Simulation summary

formula & case & functional & remark & q_stable (E_F = E_VBM of bixbyite In2O3) [e] & energetically favored defect charge for a Fermi energy at the bottom of the bixbyite In2O3 conduction band [e] \\
\hline
an O vacancy near the interface of amorphous Al2O3 on bixbyite In2O3(001) & 4.8 Å into the bixbyite In2O3 from interface 2, at a site bonded to 4 In & HISS & one site in one model; shallow levels aren't counted & 2 & 0.00 \\